Crystal  Symmetry  System  Method  Result
NbWMoC3  P-6m2  P-6m2 ordering, 14% unlike pairs  DFT (PBEsol)  electronic DOS in a window of about ±0.4 eV centered on the Fermi energy 0.383 states/eV per atom; energy per atom referenced to the P3m1 atomic arrangement 2.835 meV per atom
MgCoF4  Cmmm  -  hybrid DFT (HSE06)  largest on-site spin moment 2.782 μB
Hf2Zr2CN3  R3m  +2% uniaxial strain parallel to [0001]  DFT (PBEsol)  unit-cell parameter a 3.203 angstrom; lattice constant c 32.21 angstrom; theoretical density 10.33 g/cm3; average nearest-neighbor distance 2.263 angstrom; shortest center-to-vertex distance in the Hf coordination polyhedron 2.234 angstrom; longest Hf bond length in the first coordination shell 2.318 angstrom
SrGa4  I4/mmm  -  DFT (r2SCAN)  electronic DOS in a window of about ±0.2 eV centered on the Fermi energy 0.186 states/eV per atom